According to r2SCAN+rVV10, SnCdFr2Te4 (I-42m) has a volume of 40.4 Å³/atom.
At the r2SCAN meta-GGA level, MnLi2O2 (P42/nmc) shows a formation energy of -1.95 eV/atom.
According to DFT (PBE), V6Ta2Hf (I41/amd) has a formation energy of -0.05 eV/atom.
At the DFT (PBE) level, MnCuKS2 (Cccm) shows a formation energy of -0.78 eV/atom.
At the DFT (PBE) level, Re2B (Pnma) shows a magnetic moment of 0.00 μB/atom.
At the r2SCAN+rVV10 level, Y2TlFrTe4 (P2/m) shows a density of 6.15 g/cm³ and an energy above competing phases of 47 meV/atom.
According to r2SCAN meta-GGA, Ga4AuPd (R-3m) has a magnetic moment of 0.00 μB/atom.
According to DFT (PBE), Rh10Np2As7 (I4/mmm) has a largest atomic moment of 3.76 μB, a magnetisation of 0.00 T, a size of the spin polarisation at Fermi level of 0.0 % and a lead of parallel spins over the best other order of -9 meV per magnetic atom.
At the r2SCAN+U+rVV10 level, VReBr6 (Pnnm) shows a largest atomic moment of 2.31 μB, a magnetisation of 0.00 T and a lead of parallel spins over the best other order of -139 meV per magnetic atom.
At the r2SCAN+U level, Fe7O9 (C2/m) shows a volume of 10.0 Å³/atom.
At the r2SCAN meta-GGA level, TaMoO4 (I41md) shows a magnetic moment of 0.00 μB/atom.
At the r2SCAN meta-GGA level, Cd4AgPd3 (P4/mmm) (no spin) shows a density of 10.47 g/cm³, a cohesive energy of 2.79 eV/atom and a states at Fermi level of 0.30 per eV per atom.